Computed values

crystal; symmetry; method; energy of formation [eV per atom]
Ba3Pb2S7; P2_1/c, #14; r2SCAN+rVV10; -1.34